| crystal | symmetry | case | method | remark | result |
|---|---|---|---|---|---|
| amorphous oxide with a metal composition of In:Ga:Zn = 1:3:6 | - | Zn atom (bonded to 4 O; 2.48 Å from the defect) at interstitial H (charge -1; as H on metal; nearest metals Zn at 1.7 Å, Ga at 1.7 Å, Zn at 2.5 Å, Zn at 2.9 Å and Zn at 3.1 Å) | r2SCAN | such values missed their lab check; a learned potential made the glass; usually not the lowest form at this charge | electric quadrupole interaction constant C_Q(⁶⁷Zn) 19.5 MHz; η (EFG) 0.80 |
| CH3NHCH2CH2N(CH3)CH3 adsorbed on the (10-11) facet of Ni2Al3 with Al as the terminating layer | - | - | r²SCAN+rVV10//rev-vdW-DF2 | the same calculation in rev-vdW-DF2 missed its lab check on binding energies | ΔG_ads (harmonic approximation, 200 °C, 10 Pa) -0.41 eV; ΔG_ads (harmonic approximation, 300 °C, 10 Pa) -0.10 eV; ΔG_ads (harmonic approximation, 400 °C, 10 Pa) 0.21 eV |
| the third intermediate in the aqueous cleavage of the Si-Si bond of SiH3-SiH3 (a cluster model of silicon) by F⁻ | - | 2 further explicit waters, etchant at 1 mol/L, associative path; at this point: with the bond broken and a new group on the center | B3LYP-D4/C-PCM | - | Si(central)–Si(leaving) bond length 4.144 Å |
| dissociation step *CH3C(O)2CHC(C)O → *CH3C(O)2CHCO + *C on the (100) facet of Ir | - | - | harmonic transition-state theory on r²SCAN+rVV10//rev-vdW-DF2 | the same calculation in rev-vdW-DF2 missed its lab check on barriers | base-10 logarithm of the forward reaction rate constant in s⁻¹ at 200 °C 2.8; base-10 logarithm of the forward reaction rate constant in s⁻¹ at 300 °C 4.8; base-10 logarithm of the forward reaction rate constant in s⁻¹ at 400 °C 6.1; log10 of the backward rate constant in site⁻¹ s⁻¹ at 300 °C and unit coverages -3.4 |
| Ru occupying the Al site at the (211) twin boundary in θ-CuAl2 | - | solute coverage 1.36 atoms/nm² | r²SCAN + Landauer transport | this method missed its lab check on pure metals' clean boundaries; may include another fault beside the boundary; may not be converged | solute-induced increase in specific grain boundary resistance 0.164 fΩ m²; specific resistance 1.08 fΩ m²; average probability of electron reflection 50.7 %; areal Landauer conductance 0.4699 ×10¹⁵ S/m² |
| wurtzite Zn0.67Mg0.33O with Ca on 4.17% of the cation sites | - | stress-free, one quasi-random Zn30Mg16Ca2O48 cell, uniform polarization reversal through the layered hexagonal structure | HSE06 on r²SCAN+rVV10 geometries | - | computed E_g (at the transition state) 3.42 eV |
| bare WC(0001), ending in W | - | ordered monolayer of the thiol C12H26S (R-SH → RS* + ½ H2, R = dodecyl) | BEEF-vdW on rev-vdW-DF2 geometries | this kind of calculation missed its lab check | most stable coverage by energy per molecule (among 3.9, 4.55 and 5.47) 3.90 molecules/nm² |
| COOH on the Ru(0001) surface at a hexafluoroacetylacetonate precoverage of 1.3 nm⁻² | - | 1.59 nm² cell, hfac: hexafluoroacetylacetonate | optB88-vdW//rev-vdW-DF2 | the same calculation in rev-vdW-DF2 missed its lab check on clean surfaces | E_form (ref. H2O(g), CH4(g), H2(g)) 0.84 eV |
| cubic Y2O3 | Ia-3 | Si–Zr complex (SiY–ZrY), charge +1, spin 1/2, on the Y site with 6 O at a mean 2.28 Å and the Y site with 6 O at a mean 2.28 Å, about C1 symmetry, nucleus: O with 1 Zr at 2.19 Å and 3 Y at 2.25 to 2.34 Å, 2.19 Å from the atom with the most spin | DD-PBE0 on HSE06 geometries | this charge is never the stable one | a_iso(¹⁷O) -8.16 MHz; anisotropic ¹⁷O hyperfine coupling constant b (A∥ = a + 2b) -2.58 MHz; nuclear quadrupole coupling constant of ¹⁷O -1.11 MHz; integrated spin magnetization in the atom's Voronoi volume 0.047 electrons |
| hydroxylated monoclinic HfO2(-111), with 2.3 terminal OH and 2.3 bridging OH per nm² | - | reaction OH* + MeOH → OMe* + H2O (surface group's replacement), 1.31 nm² cell | r²SCAN+rVV10 | - | ZPVE correction to ΔE‡ referenced to the adsorbed reactants -0.01 eV; ZPE contribution to the barrier height measured from the separated reactants 0.06 eV; change in zero-point energy upon adsorption, before any reaction 0.07 eV; zero-point contribution to the reaction energy, with reactants and products each at infinite separation -0.04 eV |
| Bi_5 on ML 1T-SnS2 | - | unreacted on the surface | PBEsol | the same calculation in r2SCAN+rVV10 missed its lab check | energy of the heaped or upright form relative to the flat-lying form -1.52 eV |
| amorphous Ga-Zn oxide (Ga:Zn = 1:5) | - | Zn atom (bonded to 4 O; 2.55 Å from the defect) at interstitial H (charge +1; as a hydroxyl; nearest metals Zn at 2.5 Å, Zn at 2.5 Å, Zn at 2.6 Å, Zn at 2.8 Å and Zn at 2.9 Å) | LAK on r²SCAN geometries | such values missed their lab check; a learned potential made the glass; includes a lasting rearrangement of the glass | electric quadrupole interaction constant C_Q(⁶⁷Zn) 27.1 MHz |
| Ge–Si bond oxidation by H2O2 in aqueous solution for the Ge(OSiH3)2(SiH3)-SiH3 cluster model of SiGe beneath its native oxide | - | 3 extra explicit H2O, [etchant] = 1 M, multistep oxidation pathway | PBE0-D3(BJ)/SMD//B3LYP-D4 | this method missed its lab check; no saddle was found, so a constrained structure stands in for it; in ωB97M-V/SMD it lies below a neighboring minimum, so is no barrier from that side | G(TS2) − G(separated reactants) for the Ge–Si bond-breaking step at 25 °C 73.9 kJ/mol |
| lanthanum–cerium co-doped tetragonal Hf0.5Zr0.5O2 (P42/nmc), on 6.25% and 3.12% of cation sites respectively, with 1.56% of O sites vacant as compensation | - | zero stress, one Zr15Hf14La2CeO63 special quasirandom structure (SQS) | LDA | the same calculation in r2SCAN+rVV10 missed its lab check | ΔE relative to the polar Pca2_1 phase -3.8 meV per formula unit |
| Si2N2O | Cmc21 | Mn atom occupying a Si lattice site (MnSi), charge +1, spin 1, about C1 symmetry, nucleus: Si with 1 O at 1.61 Å and 3 N at 1.71 to 1.77 Å, 3.07 Å from the atom with the most spin, mean of 2 alike | HSE06 | the isotropic part lacks core polarization | ²⁹Si A-tensor principal component of least magnitude -7.05 MHz; ²⁹Si A-tensor principal component of second-largest magnitude -7.19 MHz; ²⁹Si principal hyperfine coupling constant of largest magnitude -10.4 MHz |
| rhombohedral Bi2Te3 | R-3m | N on Te's site, on the 6c site with 3 Bi + 2 Te neighbours at a mean 3.36 Å, with the pure elements as reservoirs | rev-vdW-DF2 with HSE06 band edges | not checked against measurements | energy of defect formation with the Fermi level at the gap centre 2.55 eV; thermodynamically stable charge state at E_F = E_VBM + E_g/2 -1 e |
| Cl-terminated Si(100)-(2×1) (one Cl per dimer atom) | - | Al atom (in AlCl2; bonded to 2 Cl, and to Cl of the surface) of reacted AlMeCl2 (split into AlCl3 (with Cl from the slab, with no bond to the surface) and CH3 (on Si)), areal coverage of 0.85 per square nanometer | r²SCAN on r²SCAN+rVV10 geometries | other products may be lower | ground-state Bader charge of Al 2.36 e; final-state Bader charge of Al, including the core-hole charge 2.45 e; increase in the adsorbate's Bader electron population with the core hole (an overestimate of the charge transfer) 0.38 |
| hydroxylated α-cristobalite SiO2(101) (single silanols, 4.9 OH/nm²) | - | band of the symmetric O-H stretch of hydrogen-bonded OH2 bonded to La (one mode per cell) at the reacting site before the step La-O-H* + HfCl4 → La-O-HfCl3* + HCl (earlier: LaCp3 binds at O-H and loses Cp as CpH, then H2O replaces the grafted group's Cp with OH, releasing CpH (twice)), 1.6 nm² surface cell | rev-vdW-DF2 | not checked against measurements; other bonds also changed, which the equation doesn't show | IR band intensity per simulation cell (electric field along the surface normal) 61 km/mol |
| Ge(110):H, one H on each top Ge atom, after substituting Br for 6.6 H per nm² | - | 1.36 nm² supercell | r²SCAN+rVV10 | - | mean atoms-in-molecules (AIM) charge by Bader partitioning for added Br with Ge coordination number 1 -0.42 e; mean Br-Ge bond distance for added Br coordinated to 1 Ge 2.315 Å |
| W on Ga's site near the interface of amorphous Al2O3 on β-Ga2O3(-201) | - | 0.3 Å inside β-phase Ga2O3 from interface #1 | HSE06 | one site in one model; one charge is only metastable | charge transition level (CTL) +1/0 with the β-Ga2O3 VBM set to zero 4.71 eV |
| interstitial Ga in amorphous Al3O3N | - | charge state +3, E_F at midgap, averaged over the lowest-energy site of each cell | PBEsol on r²SCAN geometries | not checked against measurements; a learned potential made the glass | formation energy in the Ga-rich limit (bulk Ga reference) 1.72 eV; solution energy relative to an isolated Ga atom -1.34 eV |
| Pd2Si | P-62m | Fe2P structure, sheared on the (0001) plane in the [-12-10] direction, all other stresses zero | PBEsol | not checked against measurements | γ_eng at τ_peak 15.2 % |
| distorted, bare (100) slab of cubic TaN | - | C atom (bonded to H and 2 C, and to Ta of the surface; C-C 1.47 to 1.57 Å, C-surface Ta 2.28 Å) of intact adsorbed MgCp2, areal coverage of 0.65 per square nanometer | RPBE ΔSCF on r²SCAN+rVV10 geometries | not checked against measurements; the thin slab distorts; the surface is metastable, as it has a lower form; partly dissociated, with a bond stretched by over 18%; the slab is probably too thin, so it may be 0.4 eV off | core-level C 1s binding-energy shift (relative to C bonded to H, 2 C and Mg in gaseous MgCp2, after adding the adsorbate-free surface's work function) -2.72 eV |
| gaseous PdCpH | - | name: (cyclopentadienyl)hydridopalladium | G0W0@ωB97X-D3(BJ)//ωB97X-D3(BJ) | not checked against measurements | ionisation energy of occupied level 7, counted from the highest, degenerate levels grouped 13.2 eV; ionisation energy of occupied level 8, counted from the highest, degenerate levels grouped 13.7 eV; ionisation energy of occupied level 9, counted from the highest, degenerate levels grouped 14.1 eV; ionisation energy of occupied level 10, counted from the highest, degenerate levels grouped 17.6 eV; ionisation energy of occupied level 11, counted from the highest, degenerate levels grouped 18.0 eV; ionisation energy of occupied level 12, counted from the highest, degenerate levels grouped 22.5 eV |
| one N2 molecule on free-standing monolayer h-BN with a divacancy | - | - | HSE06-D3(BJ) on r²SCAN+rVV10 geometries | r2SCAN+rVV10 missed its lab check on the few such cases measured; bonds of the sheet break open; one such state, which may not be the lowest | energy relative to the free gas when chemisorbed -5.64 eV |
| earliest intermediate in the cleavage of the Sn-O bond joining Sn(OH)3 to OSn(OH)3 (a SnO2 cluster model) by aqueous H2O2 that keeps its O-O bond | - | 3 further explicit waters, etchant at 1 mol/L, a path on which the metal first binds the new group; at this point: with the bond whole and a new group other than water on the metal | ωB97M-V/SMD//B3LYP-D4 | - | WBI(Sn–O_leaving) 0.38 |
| Mg3/Rh(111) | - | most stable of the structures adsorbed flat | PBEsol | - | smallest Mg-Mg separation within the cluster 3.12 Å; shortest interatomic distance to Rh in the surface 2.52 Å; sum of the Bader charges of the cluster atoms 3.33 e; Hirshfeld-partitioned net spin moment on the supported cluster 0.0 μB; E_adh (vs. isolated cluster at its as-adsorbed geometry, positive if bound) 7.37 eV |
| amorphous indium gallium oxide with an atomic In:Ga ratio of 1:5 | - | O atom (bonded to 4 Ga at 1.93 to 2.17 Å), non-defective cell, melt-quench realization 8 | r²SCAN with semicore states | such values missed their lab check; a learned potential made the glass | ¹⁷O quadrupole coupling constant (C_Q) -2.85 MHz |
| tetragonal (P42/nmc) ZrO2 with Sn on 6.25% of the cation sites | - | clamped to the polar phase's (111) plane at +2% biaxial strain, in its own lowest orientation, one quasi-random Zr30Sn2O64 cell | r²SCAN+rVV10 | the tetragonal cell is distorted, and is tetragonal only on average | average Born effective charge of Sn 4.41 e; average Born effective charge of Zr 5.38 e; average Born effective charge of O -2.66 e |
| the aqueous cleavage of the Si-P bond of SiH2(OH)-PH2 (a cluster model of phosphorus-doped silicon) by water (helped by NH3) | - | 3 further explicit waters, etchant at 1 mol/L, associative path | LC-ωPBE-D3(BJ)/SMD//B3LYP-D4 | this method missed its lab check | Gibbs free energy of the reactant complex relative to the separated reactants at 25 °C 16.3 kJ/mol; G(TS1) − G(separated reactants) for Si–O bond formation with H transfer at 25 °C 46.3 kJ/mol; free energy of intermediate 1 (adduct) at 25 °C with respect to the separated reactants 40.3 kJ/mol; G(TS2) − G(separated reactants) for the Si–P bond-breaking step at 25 °C 49.6 kJ/mol; Gibbs free energy change at 25 °C from the separated reactants to the second intermediate, with the bond broken and a new group bonded to the central atom 19.3 kJ/mol; ΔG(TS3, H transfer) vs. separated reactants at 25 °C 25.6 kJ/mol |
| O-vacancy defect with NH added, near the a-Al2O3/a-SiO2 heterointerface | - | within non-crystalline Al2O3, 1.2 Å from interface no. 1 | r2SCAN | one site in one model; a nearby site is lower; a lower state of another sort isn't counted; includes a wider rearrangement of the stack; a lower structure may be missing; not checked against measurements | NH binding energy E_b (vs. free radical, positive = bound, E_F at a-Al2O3 midgap) 5.69 eV |
| Sc,F-codoped polar orthorhombic Hf0.5Zr0.5O2 (Pca2₁) with Sc on 3.12% of cation sites and F on 1.56% of anion sites | - | zero stress, one Zr16Hf15ScO63F special quasirandom structure (SQS) | r²SCAN+rVV10 | - | average AIM (Bader) charge of Sc 2.14 e; average AIM (Bader) charge of Hf 2.73 e; average AIM (Bader) charge of Zr 2.69 e; average AIM (Bader) charge of O -1.35 e; average AIM (Bader) charge of F -0.82 e |